Calculated properties

| Compound | Case | Theory | Remark | Fermi level above E_V at which the stable charge state changes between +1 and -1, for a hydrostatic volume change of -1.5% [eV] | Fermi level above E_V at which the stable charge state changes between +1 and -1, for a hydrostatic volume change of +1.5% [eV] | Charge transition level ε(+1/-1) relative to the VBM at -2% biaxial strain in the (001) plane, most favorable defect orientation [eV] | Charge transition level ε(+1/-1) relative to the VBM at +2% biaxial strain in the (001) plane, most favorable defect orientation [eV] | CTL (+1/-1) from the valence band edge at +1% strain, [110] uniaxial loading, most favourable orientation [eV] |
|---|---|---|---|---|---|---|---|---|
| aluminium arsenide | V_As, lowest-energy configuration for each charge state | hybrid DFT (HSE06) | not checked against measurements | 1.236 | 1.333 | 0.952 | 1.144 | 1.251 |